{"compound": "AuGa2", "space_group": "Fm-3m", "system": "+3% uniaxial strain along [001]", "method": "DFT (PBEsol)", "bulk resistivity × MFP, basal plane [10⁻¹⁶ Ω m²]": 10.71, "ρλ product along [001] [10⁻¹⁶ Ω m²]": 9.293, "elastic strain energy [meV per atom]": 2.455, "longitudinal stress in uniaxial tension (+) or compression (−) [GPa]": 1.419}
{"compound": "BN", "space_group": "F-43m", "system": "+3% uniaxial strain along [110]", "method": "DFT (PBE)", "elastic strain energy [meV per atom]": 13.38, "longitudinal stress in uniaxial tension (+) or compression (−) [GPa]": 24.02}